Computed values

P21/c ZrO2 co-doped with 3.12% Nb on the cation sublattice and 1.56% N on the anion sublattice (fully relaxed, single Zr31NbO63N SQS) was studied in r2SCAN (remark: not checked against measurements), where its shortest edge of the pseudocubic cell equals 5.149 Å, its middle edge of the pseudocubic cell equals 5.217 Å and its longest edge of the pseudocubic cell equals 5.332 Å.
the IrSi(011) slab with one F atom substituted at the Ir site 3.5 Å below its Si-terminated surface (c > a > b cell setting, F does not stay on the site when relaxed) was studied in BEEF-vdW on rescaled rev-vdW-DF2 geometries (remark: the same calculation in rev-vdW-DF2 missed its lab check on pure metals), where its substitution energy (F taken from gaseous HF minus ½ H2, Ir returned to solid Ir) equals 2.64 eV.
Nitrogen in an interstitial position (N_i) in bixbyite In2O3 in Ia-3, cubic (charge 0, spin 1/2, about C1 symmetry, nucleus: N with 1 O at 1.34 Å and 3 In at 2.13 to 2.40 Å, part of the defect and with the most spin) was studied in PBEsol on HSE06 geometries, where its isotropic ¹⁴N hyperfine coupling a equals 11.8 MHz, its axial ¹⁴N hyperfine coupling b (A∥ = a + 2b) equals 24.8 MHz, its quadrupole coupling eQVzz/h of ¹⁴N equals -5.06 MHz and its net spin on the atom (in its Voronoi cell) equals 0.495 electrons.
interstitial C at the asymmetric 22° grain boundary (10 -9 -1 7)/(5 -11 6 7) in hcp Ru (site ranked 85 of 101 from the most stable by a learned potential, 0.84 solute atoms per nm²) was studied in LAK + Landauer transport (remark: the same calculation in r2SCAN missed its lab check on pure metals' clean boundaries), where its specific resistance added to the clean boundary's equals 0.048 fΩ m², its specific resistance equals 0.712 fΩ m², its mean electron reflection probability (incident from the (10 -9 -1 7) grain) equals 52.6 %, its mean electron reflection probability (incident from the (5 -11 6 7) grain) equals 53.7 % and its Landauer conductance per area equals 0.7460 ×10¹⁵ S/m².
a free-standing (100) film of 6 cation layers cut from antipolar orthorhombic (Pbca) HfO2 (indexed on a 10.0 × 5.2 × 5.0 Å cell, with 2 NH3 taken up on each face per 26 Å² cell) was studied in LDA on r2SCAN+rVV10 geometries (remark: not checked against measurements), where its surface energy (mean of both faces, relative to the crystal and free NH3 at 0 K) equals 0.26 J/m2, its energy relative to the bulk monoclinic (P21/c) phase and free NH3 at 0 K equals 98.7 meV per cation, its energy of the crystal that it was cut from relative to the bulk monoclinic (P21/c) phase equals 28.9 meV per cation and its energy change from the bare film (per NH3 taken up, negative if favorable) equals -1.570 eV.
Within ωB97M-V//ωB97X-D3(BJ), gaseous In(O)Me (name: methyloxoindium) (remark: not checked against measurements) is found to have a vertical ionization energy of 8.66 eV, an adiabatic ionization energy of 8.40 eV, an adiabatic electron affinity of 0.80 eV and an anion vertical detachment energy of 1.77 eV.
the N-for-O substitution in amorphous In-Ga oxide with 2 In to every 1 Ga (O site originally coordinated by Ga (1.90 Å) and three In (2.14, 2.20 and 2.43 Å)) was studied in DD-PBE0 (remark: a learned potential made the glass; not checked against measurements, and a related check on crystals missed; a single hole may be bound too weakly; one site in one model), where its effective correlation energy U equals -0.23 eV.
Within PBE0-D3(BJ)//ωB97X-D3(BJ), dissociative ionization of gaseous HOCO into CO2 + H⁺ + 2 e⁻ by electron impact (parent molecule: hydroxyformyl radical) (remark: not checked against measurements) is found to have a thermochemical threshold energy at 0 K of 13.62 eV.
the first intermediate in the aqueous cleavage of the Si-O bond of SiF3-OAs(OH)2 (a cluster model of arsenic-doped oxide) by water (helped by H3PO4) (3 further explicit waters, etchant at 1 mol/L, associative path; at this point: adduct) was studied in B3LYP-D4/C-PCM, where its Si-O distance (bond to the leaving group) equals 1.643 Å.
Within r2SCAN+rVV10, the reaction Sn* + MoF6(g) → [1 Mo in Sn's place, with 2 F adsorbed]* + SnF4(g) at a top Sn atom (originally bonded to 5 O) on clean SnO2(110) (rutile) (cell area 1.29 nm²) (remark: not checked against measurements; sensitive to the slab's thickness) is found to have a reaction energy of the conversion of -0.39 eV.
Li2MgIn in Fm-3m was studied in PBEsol (remark: not checked against measurements), where its electron-phonon coupling constant λ equals 0.379, its transport electron-phonon coupling constant λ_tr equals 0.360 and its logarithmic average phonon energy ω_log equals 14.7 meV.
Within HSE06, a phosphorus–vacancy defect pair (PSi–VSi) in zinc-blende SiGe (an ordered alloy, charge 0, spin 1/2, about C1 symmetry, nucleus: P with 4 Ge at 2.38 to 2.44 Å, part of the defect, 4.58 Å from the atom with the most spin) (remark: the ground state is unsure; the isotropic part lacks core polarization) is found to have an isotropic ³¹P hyperfine coupling a of 4.97 MHz and an axial ³¹P hyperfine coupling b (A∥ = a + 2b) of 0.88 MHz.
Within HSE06, silicon in an interstitial position (Si_i) in monoclinic B4C in Cm, monoclinic (remark: a lower state may be missing; the guest may have taken a host atom's site; this method missed its lab check on levels) is found to have a zero phonon line (hole capture at charge -1) of 2.13 eV, a relaxation energy (hole capture at charge -1) of 0.38 eV, an emission peak if radiative (hole capture at charge -1) of 1.75 eV and an emission width at 300 K (hole capture at charge -1) of 0.44 eV.
Within RPBE//rev-vdW-DF2, the reaction RhCl(CO)2* → Rh(CO)2* + Cl* on Rh(111) precovered with 6.0 Cl per nm² (1.01 nm² cell) (remark: any barrier to entering the layer is left out; no saddle, and the path may rise further) is found to have an energy of the proposed path's top relative to the gas-phase reactant of 1.57 eV.
a vacuum-separated Hf0.5Zr0.5O2 (110) slab containing 6 cation planes and constructed from the tetragonal structure (space group P42/nmc) (uncapped, strained -1.5% along both in-plane axes, Hf and Zr each occupying every other cation plane, face indexed on a 3.6 × 3.6 × 5.2 Å lattice) was studied in one-shot HSE06 on r2SCAN+rVV10 orbitals and geometries (remark: not checked against measurements; it may have no barrier to the lower form; only metastable; the k-mesh can miss a band edge), where its ionisation energy (mean of both faces) equals 8.41 eV, its electron affinity (mean of both faces) equals 3.24 eV and its calculated band gap (counting any surface states) equals 5.18 eV.
a free-standing (0001) film of 4 cation layers cut from layered hexagonal (P63/mmc) ZnO (indexing cell: 3.4 × 3.4 × 4.4 Å, adsorbates: none) was studied in HSE06 on r2SCAN+rVV10 geometries (remark: this method missed its lab check; the k-mesh can miss a band edge), where its ionisation energy (from the bulk band edge, mean of both faces) equals 6.39 eV.
Within r2SCAN+rVV10, the reaction SiH3Cl(g) → SiH2Cl* + H* (dissociative adsorption) at two neighbouring rebonded atoms at a step's foot (bare Si and bare Si) on H-covered Si(001)-(2×1) with rebonded SB step edges, apart from the reacting sites (surface supercell of 4.73 nm²) (remark: this method missed its lab check on barriers; a barrierless path may exist) is found to have an activation barrier (from the adsorbed state) of 0.05 eV, a transition-state energy (relative to the separated reactants) of -0.26 eV, a reverse barrier of 2.31 eV and an overall barrier (largest rise from any state to a later one) of 0.05 eV.
Within r2SCAN, Cu on Ti's site in rhombohedral BaTiO3 in R3m (remark: the spin is unsure) is found to have a unpaired electrons (charge -1) of 2, a unpaired electrons (charge -2) of 1, a unpaired electrons (charge -3) of 0.0, a local moment on the Cu atom (charge -1, in its PAW sphere) of 0.92 μB and a local moment on the Cu atom (charge -2, in its PAW sphere) of 0.67 μB.
Within RPBE on rescaled r2SCAN geometries, a neutral vacant titanium site (VTi) in tetragonal intermetallic TiAl in P4/mmm, tetragonal (Δμ_Ti = 0 relative to the pure element) (remark: not checked against measurements; run without spin, though r2SCAN would give the crystal moments) is found to have a formation energy of 1.80 eV.
orthorhombic lanthanum nickel silicide La3Ni4Si4 in Immm, orthorhombic (r2SCAN-optimized geometry with lattice parameters a < b < c) was studied in r2SCAN + SOC, where its ballistic conductance per area (across the (111) plane) equals 0.504 ×10¹⁵ S/m².
La-substituted ZrO2 in the monoclinic P21/c structure (6.25% of cation sites, filled layer by layer in adjacent planes normal to the polar phase's c axis) with charge-balancing vacancies on 1.56% of the O sublattice (fully relaxed Zr30La2O63 supercell) was studied in LDA (remark: not checked against measurements), where its mean optical permittivity equals 5.27.
Within BEEF-vdW on rescaled rev-vdW-DF2 geometries, a layer of atomic F on the Si-terminated C54-TiSi2(111) surface (axes a < b < c, 4.4 F atoms/nm²) (remark: the same calculation in rev-vdW-DF2 missed its lab check on pure metals; the clean surface is partly reconstructed; metastable, as a structure with another adatom moved lies lower) is found to have a mean adsorption energy per F atom (F taken from gaseous HF minus ½ H2, negative if exothermic) of -1.11 eV.
Within r2SCAN+rVV10//rev-vdW-DF2, SiH3OH adsorption on Ru/Si-terminated CsCl-type RuSi(110) (remark: the same calculation in rev-vdW-DF2 missed its lab check) is found to have an adsorption energy (negative if bound) of -1.99 eV and a formation energy (against H2O(g), SiH4(g) and H2(g)) of -2.67 eV.
Within HSE06 (relaxed in HSE06), O_i in a-In-Ga-Zn-O (In:Ga:Zn = 2:1:1) (at a site where it rests at charge 0 as a peroxide ion, with O bonded to In at 2.25 Å, In at 2.34 Å, and O bonded to In at 2.23 Å, In at 2.29 Å, In at 2.30 Å, Fermi level at the conduction band minimum, against ½O2) (remark: a learned potential made the glass; not checked against measurements, and a related check on crystals missed; one site in one model; a lower form of another sort isn't counted) is found to have a formation energy (charge -1) of 0.47 eV.
Within r2SCAN+rVV10, single platinum atom on free-standing graphene with a divacancy whose 4 rim atoms alternate N, O, N, ... (remark: not checked against measurements; leaving the opening costs more) is found to have a barrier to pass through the sheet from its deepest site of 1.26 eV.
Bi on Mo's site at the top of the slip by 1/2[1-11] on (110) in cubic Mo in Im-3m, cubic was studied in RPBE on r2SCAN geometries (remark: not checked against measurements; the reference site may not be converged), where its segregation energy (on the site nearest the fault plane, negative if bound) equals -1.021 eV.
Within ωB97M-V//ωB97X-D3(BJ), ZrCl⁻ formation by electron attachment to gas-phase ZrClBr with loss of a neutral bromine atom (remark: not checked against measurements) is found to have a thermochemical threshold energy at 0 K of 3.49 eV.
gaseous B(OtBu)3 was studied in PBE0-D3(BJ), where its B-O distance (centre to ligand) equals 1.365 Å, its intrinsic atomic orbital charge on the central B equals 0.64 e and its Bader charge on the central B equals 2.38 e.
An H atom (neighbours Ga at 1.59 Å (which has 3 O), Ga at 1.93 Å (4 O); nearest O at 2.26 and 2.42 Å) at an O vacancy holding one H (charge -1; as H on metal; the missing O was bonded to 3 Ga; nearest metals Ga at 1.3 Å, Ga at 1.8 Å, Ga at 2.5 Å, Ga at 3.0 Å and Ga at 3.1 Å) in amorphous Ga2O3 was studied in HSE06 on r2SCAN geometries (remark: such values missed their lab check, which had only other elements; a learned potential made the glass; metals trap two of the electrons, and in HSE06 such forms are almost never as stable as charge +1), where its quadrupole coupling C_Q of ²H equals 0.073 MHz and its field-gradient asymmetry η equals 0.30.
Within HSE06-D3(BJ)//r2SCAN+rVV10, the reaction Mo(CO)5* + H2 → Mo(CO)4(H2)* + CO on hydroxylated monoclinic ZrO2(-111), with 4.5 bridging OH per nm², carrying the product of Mo(CO)6 → Mo(CO)5* + CO (supercell area of 1.33 nm²) (remark: not checked against measurements) is found to have a reaction energy (from the separated reactants to the adsorbed products) of 0.78 eV, a reaction energy (from the separated reactants to the separated products) of 1.01 eV and a desorption energy of the gaseous product of 0.23 eV.
Within r2SCAN+rVV10//rev-vdW-DF2, the reaction AlH2(N(CH3)2)* → AlH2* + N(CH3)2* on Al/Ni-terminated NiAl(110) (remark: this method puts whole depositions too far uphill) is found to have a reaction energy (each species adsorbed separately) of 0.92 eV.
Within HSE06 on r2SCAN geometries, an O atom (bonded to 3 Ga; 2.33 Å from the defect) at interstitial H (charge +1; as a hydroxyl; nearest metals Ga at 2.5 Å, In at 2.7 Å, Ga at 2.8 Å, In at 3.1 Å and Ga at 3.2 Å) in amorphous In-Ga-Zn oxide (In:Ga:Zn = 1:4:1) (remark: such values missed their lab check; a learned potential made the glass) is found to have a quadrupole coupling C_Q of ¹⁷O of 4.98 MHz.